Formula & Space group & Case & Theory & Remark & Result \\
\hline
MoSi₂ & I4/mmm, tetragonal & substitutional Sb on the Si site at a stacking fault on the (110) plane, with a shift of 1/4[1-11] & PBEsol on r2SCAN geometries & not checked against measurements & segregation energy at the site closest to the fault plane (negative = bound) 0.318 eV; minimum segregation energy among sites near the fault, negative if attractive 0.037 eV \\
Al–N bond cleavage by aqueous HCl in [Al(OH)₃–NH₂]⁻ (a cluster model of AlN in alkaline solution) & - & 3 further explicit waters, etchant at 1 mol/L, its parts already together, a path on which the metal first binds the new group & ωB97M-V/SMD//B3LYP-D4 & this method missed its lab check; includes the metal's uptake of water; the metal may hold too few waters & free energy of the pre-reaction complex with respect to the isolated reactants at 25 °C -109.7 kJ mol⁻¹; activation free energy from the separated reactants to the first transition state (Al–Cl bond formation) at 25 °C -100.7 kJ mol⁻¹; relative free energy of the pre-cleavage intermediate carrying a new non-aqua ligand on the metal (25 °C, sum of isolated reactants set to zero) -109.1 kJ mol⁻¹; Gibbs free energy of TS2 (Al–N bond cleavage) relative to the separated reactants at 25 °C -70.1 kJ mol⁻¹; ΔG of the product complex vs. separated reactants (25 °C) -87.9 kJ mol⁻¹ \\
AlN(10-10) + 2.2 H/nm² (adsorbed on the bare surface) & - & reaction 1/2 H2(g) → H(surface), 0.93 nm² cell & RPBE//r2SCAN+rVV10 & not checked against measurements & mean ΔE_rxn from zero up to this coverage -0.69 eV \\
interstitial O in amorphous In-Zn oxide (In:Zn = 1:3) & - & at a site where it rests at charge 0 as a peroxide ion, with O bonded to Zn at 2.06 Å, Zn at 2.06 Å, In at 2.40 Å, and O bonded to Zn at 1.96 Å, Zn at 2.16 Å, Zn at 2.24 Å & DD-PBE0 & a learned potential made the glass; not checked against measurements, and a related check on crystals missed; one site in one model; includes a lasting rearrangement of the glass & E_CBM - E(2-/0) 0.98 eV; E(2-/0) - E_VBM 1.86 eV \\
SiHN(CH₃)₂(a) → SiN(CH₃)₂(a) + H(a) step on the C49-TiSi₂(021) slab terminated by Si (bulk cell with a < c < b) & - & - & r2SCAN+rVV10//rev-vdW-DF2 & the same calculation in rev-vdW-DF2 missed its lab check & intrinsic activation energy of the surface step, from the adsorbed reactant 0.47 eV \\
GaN & - & arsenic–vacancy complex (As_{N}–V_{Ga}), net spin 1 μB at charge -2 and 0 μB at charge -3 & DD-r2SCAN & such values missed their lab check & E_rel (q = -2, from the q = -3 geometry) 0.50 eV; Huang–Rhys factor in charge state -2, starting from the geometry of charge state -3 13; ħΩ (charge -2, -2/-3 configuration coordinate) 31 meV; E_rel (q = -3, from the q = -2 geometry) 0.51 eV; Huang–Rhys factor in charge state -3, starting from the geometry of charge state -2 14; ħΩ (charge -3, -2/-3 configuration coordinate) 30 meV \\
amorphous form of InGaZnO₄ & - & O atom (bonded to 1 In and 2 Ga; 3.82 Å from the defect) at interstitial H (charge +1; as a hydroxyl; nearest metals In at 2.4 Å, Zn at 2.5 Å, Zn at 2.6 Å, In at 2.6 Å and Ga at 2.7 Å) & r²SCAN & such values missed their lab check; a learned potential made the glass & ¹⁷O quadrupolar coupling constant C_Q 5.07 MHz; η_Q 0.68 \\
TiSi & Pnma, orthorhombic & isolated 0.65 nm thick (100) slab, 8 atomic layers, both faces Ti-terminated and cut 0.86 Å above the next Si layer, 300 K, current along [010] & r²SCAN & not checked against measurements; very sensitive to the Fermi level & Sharvin conductance per width G_Sh/W at a Fermi-level offset of -0.2 eV 4.30 G₀/nm; Sharvin conductance per width G_Sh/W at a Fermi-level offset of -0.1 eV 1.85 G₀/nm; Sharvin conductance per width G_Sh/W at a Fermi-level offset of +0.1 eV 2.88 G₀/nm; Sharvin conductance per width G_Sh/W at a Fermi-level offset of +0.2 eV 5.05 G₀/nm \\
gaseous MoF2Cl & - & name: chlorodifluoromolybdenum & ωB97M-V//ωB97X-D3(BJ) & - & spin degeneracy of the electronic ground state 4 \\
pristine RuAl (110) facet & - & C atom (bonded to 2 H, C and Al, and to Ru of the surface; C-C 1.53 Å, C-Al 2.20 Å, C-surface Ru 2.32 Å) of intact adsorbed AlEt3, coverage 1.00 per nm² & r2SCAN ΔSCF on r2SCAN+rVV10 geometries & its lab check passed, but had no case like this & C 1s core-level binding energy (CLBE, Fermi-level reference, aligned to one measured peak) 284.06 eV \\
SiO₂ on (001)-oriented Si₀.₅Ge₀.₅ strained to match the silicon lattice & - & O atom (bonded to 2 Si at 1.61 to 1.62 Å with an angle of 136°; 5.4 Å into the amorphous SiO2 from the interface) in a stack & r2SCAN ΔSCF on HSE06 geometries & atoms' shifts narrowly missed their lab check; one small model of the interface; the alloy is an ordered stand-in & core-level shift (CLS) of O 1s from its mean binding energy at interior sites of the amorphous SiO₂ -0.04 eV \\
tetragonal (P42/nmc) HfO2 with Pb on 9.38% of the cation sites and compensating vacancies on 4.69% of the O sites & - & stress-free, one quasi-random Hf29Pb3O61 cell & r2SCAN+rVV10 & the tetragonal cell is distorted, and is tetragonal only on average & ρ 10.465 g/cm³; effective polar phonon frequency ω_eff 244 cm⁻¹ \\
slab of Si(100)-(2×1) with each dimer atom capped by one H and HCl subsequently added at an areal density of 0.8 nm⁻² & - & recoil ejection of Cl from the surface, kick along the outward normal to the Cl atom, which has 1 Cl-Si bond to the surface and is outermost, 1.18 nm² cell at 0 K & HSE06 on r2SCAN geometries & the same calculation in r2SCAN missed its lab check on differences between elements' cohesive energies & E_removal (neutral Cl to infinite separation, unrelaxed) 4.16 eV \\
SiFI₂(ads) → SiI₂(ads) + F(ads) on CoSi(100) with mixed Co/Si termination & - & - & harmonic transition-state theory on r2SCAN+rVV10//rev-vdW-DF2 & the same calculation in rev-vdW-DF2 missed its lab check on barriers; the slab's lower magnetic state isn't used & log10(k_1/s⁻¹), forward step, T = 200 °C -5.2; log10(k_1/s⁻¹), forward step, T = 300 °C -2.0; log10(k_1/s⁻¹), forward step, T = 400 °C 0.2; log₁₀(k_−1/s⁻¹), reverse step, per site with θ = 1 for each reacting adsorbate, T = 300 °C -1.4 \\
(C, O)-codoped wurtzite Al₀.₇₅Sc₀.₂₅N (4.17% and 4.17% of anion sites, respectively) & - & stress-free, one quasi-random Al36Sc12C2N44O2 cell & HSE06 & the same calculation in r2SCAN+rVV10 missed its lab check & kt² 18.0 % \\
ZrF₄ in amorphous form & - & top Zr atom (originally bonded to 6 F) carrying 4 Cl (the surface has 4 F fewer), 1.39 nm² cell & r2SCAN+rVV10 & a state may be metastable; one site of one small amorphous model & q_Bader(Zr) 2.62 e; total ligand charge from Bader analysis -2.39 e; outward movement of the Zr atom 0.10 Å; smallest bond length linking the zirconium atom to the surface 2.04 Å; number of bonds still linking the Zr atom to the surface 3 \\
non-crystalline In–Ga–Zn oxide with [In]:[Ga]:[Zn] = 4:2:3 & - & In atom (bonded to 6 O at 2.10 to 2.29 Å), defect-free, quenched sample 5 & LAK on r2SCAN geometries & such values missed their lab check, which had only other elements; a learned potential made the glass & ¹¹⁵In NMR quadrupolar coupling parameter C_Q -156 MHz \\
fluorinated hexagonal wurtzite (P6_3mc) ZnO(10-10) with 11.9 F/nm² & - & reaction Zn* + 2 F* + 2 NH3(g) → Zn vacancy + ZnF2(NH3)2(g) at a top Zn atom (originally bonded to 4 F and 1 O), 1.34 nm² cell & HSE06-D3(BJ)//r2SCAN+rVV10 & not checked against measurements; the surface is metastable, as it has a lower form & net reaction energy per atom removed 0.87 eV \\
otherwise H-passivated 4H-SiC(0001) surface with bilayer-high steps & - & reaction C2H4(g) → C2H4* (addition to dangling bonds; one C atom bonds to the bare site) at a bare C atom at a step's edge, a neighbouring C bears H, 2.62 nm² cell & r2SCAN+rVV10 & - & ZPE correction to the activation barrier, relative to the adsorbed state 0.00 eV; ΔE_ZPE of the TS with respect to the separated reactants 0.04 eV; change in the pre-reaction adsorption energy on including ZPE 0.03 eV; zero-point energy correction to the reaction energy from the separated reactants to the product 0.07 eV \\
Ir & Fm-3m & free-standing 1 nm diameter [100] nanowire, 21 atoms per repeat & PBEsol + non-self-consistent spin-orbit coupling on rescaled r2SCAN geometries & - & electronic density of states at the Fermi energy, N(E_F) 1.13 states/(eV atom) \\
hydroxylated bixbyite Y₂O₃(111) with 3.1 bridging OH/nm² & - & reaction O-H* + HfCl4 → O-HfCl3* + HCl (first ligand exchange), 1.94 nm² cell & r2SCAN+rVV10 & other bonds change too & zero-point vibrational contribution to the energy of reaction, from isolated reactants to isolated products -0.10 eV \\
reaction [Y(H₂O)₈]³⁺ + C₂H₃O₂⁻ ⇌ [Y(C₂H₃O₂)(H₂O)₆]²⁺ + 2 H₂O in aqueous solution & - & ligand, in any protonation state: acetate & ωB97M-V/SMD//B3LYP-D4 with no outer waters & this method missed its lab check; the method's mean absolute error on like measurements is 8.1 log units & log K for binding at 25 °C 8.0; Δ_rG° at 25 °C -45.8 kJ mol⁻¹ \\
fourth transition state in the aqueous cleavage of the Si-N bond of Si(CH3)(NH2)2-NHSiH3 (a cluster model of SiCN) by water (helped by H3PO4) & - & 3 further explicit waters, etchant at 1 mol/L, associative path; at this point: Si-N breaks & ωB97M-V/SMD//B3LYP-D4 & - & Wiberg bond order between the central Si and the leaving N 0.10; q_IAO(central Si) 1.75 e; IAO charge on the leaving N -1.02 e \\
bare Ru(0001) & - & Cl atom (bonded to Nb) of intact adsorbed NbCl5, coverage 0.99 per nm² & r2SCAN+rVV10 & - & d_Cl-Nb 2.37 Å; height above the topmost non-hydrogen atom of the adsorbate-free surface 4.5 Å \\
Mg + Ar system (two neutral atoms in free space) & - & lowest electronic state found, relative to the separate atoms & scalar-relativistic MP2 & not checked against measurements & interaction energy at a separation of 1.5 Å 11.02 eV; interaction energy at a separation of 1.6 Å 7.658 eV; interaction energy at a separation of 1.8 Å 3.891 eV; interaction energy at a separation of 2 Å 2.152 eV; interaction energy at a separation of 2.2 Å 1.290 eV; interaction energy at a separation of 2.4 Å 0.813 eV \\
gas-phase dissociative electron attachment e⁻ + BH2(tBu) → BH2 + tBu⁻ & - & - & B2GP-PLYP-D3(BJ)//ωB97X-D3(BJ) & not checked against measurements & 0 K thermochemical threshold energy 4.12 eV \\
SiO₂ & P3₁21, trigonal & α-quartz structure, in tension along [2-1-13], other stresses relaxed & r²SCAN & the indices depend on the axes' setting, which may be turned 180° about c from the usual one & length of the most stretched Si–O bond at 15% tensile strain 1.672 Å; length of the most stretched Si–O bond at 17.5% tensile strain 1.689 Å; length of the most stretched Si–O bond at 20% tensile strain 1.710 Å; length of the most stretched Si–O bond at 22.5% tensile strain 1.734 Å; length of the most stretched Si–O bond at 25% tensile strain 1.762 Å; length of the most stretched Si–O bond at 27.5% tensile strain 1.790 Å \\
isolated slab with 5 metal-atom layers built from bulk P21/c HfO₂ in the (111) orientation & - & with 6 H2O taken up on each face per 49 Å² cell & r2SCAN+rVV10 & not checked against measurements & cation interlayer relaxation Δd_1,2 vs. bulk (counted from the surface inward, top and bottom averaged) 0.1 %; cation interlayer relaxation Δd_2,3 vs. bulk (counted from the surface inward, top and bottom averaged) 0.3 % \\
LuRuB2 & Pnma & r2SCAN structure, axes b < a < c & r²SCAN & - & a-axis ρ₀λ figure of merit in the constant-mean-free-path approximation 22.3 ×10⁻¹⁶ Ω m²; resistivity–mean free path product for transport along b, constant-λ approximation 19.9 ×10⁻¹⁶ Ω m²; ρ₀λ product along c (constant mean free path approximation) 23.4 ×10⁻¹⁶ Ω m²; resistivity-mean free path product ρλ in the constant-λ approximation (from the orientationally averaged conductivity) 21.8 ×10⁻¹⁶ Ω m² \\
bare Mo(110) surface & - & reaction Mo(PhEt)2 → C16H19Mo* + H* (by C-H scission; Mo(PhEt)2 = bis(ethylbenzene)molybdenum) at a full inhibitor layer of (dimethylamino)trimethylsilane (bound by SiMe3(NMe2) → SiC5H14N* + ½ H2; 2.0 per nm²), 1.54 nm² cell, gas at 10 Pa & transition-state theory on optB88-vdW//r2SCAN+rVV10 & not checked against measurements; an unconfirmed saddle; with estimated vibrations & Arrhenius activation energy at 250 °C, relative to the adsorbed state 1.16 eV; log10 of the rate constant from the adsorbed state in s⁻¹ at 250 °C 1.3; log k_b (base 10, backward reaction, s⁻¹) at 250 °C 1.1 \\
reaction AlCpCl* → AlCl* + (Cp)* on Al/Ni-terminated NiAl(110) & - & - & harmonic transition-state theory on rev-vdW-DF2 & this method missed its lab check on barriers & log10(k_1/s⁻¹), forward step, T = 200 °C 8.3; log10(k_1/s⁻¹), forward step, T = 300 °C 8.9; log10(k_1/s⁻¹), forward step, T = 400 °C 9.4; log₁₀(k_−1/s⁻¹), reverse step, per site with θ = 1 for each reacting adsorbate, T = 300 °C 10.8 \\
diamond (C) & - & arsenic on a lattice site (As_{C}), charge +1 & r2SCAN + T-matrix & not checked against measurements & frequency of resonant phonon scattering 9.0 THz \\